Calculated properties

## hexagonal NaLaNi4Si2 (P-6m2), neutral point defect V_{Ni} (site 2 of 2), pure-element reservoirs, 32-atom supercell
PBEsol results
defect formation energy: 0.72 eV

## rhombohedral AgSnSe2 (silver tin diselenide) (R-3m), neutral point defect V_{Se}, pure-element reservoirs, 28-atom supercell
PET-OMAD-S (machine-learned potential) results
defect formation energy: 1.54 eV

## trigonal selenium (P3221), neutral point defect V_{Se}, pure-element reservoirs, 27-atom supercell
SevenNet-l3i5+D3(BJ) (machine-learned potential) results
defect formation energy: 0.87 eV

## InGaAlAs3 (Cm), neutral As vacancy (next to 2 Al and 2 In), 36-atom cell, from the pure elements
PBEsol+D3(BJ) results
remark: doubtful: it includes the strain energy of another functional's geometry
defect formation energy: 2.69 eV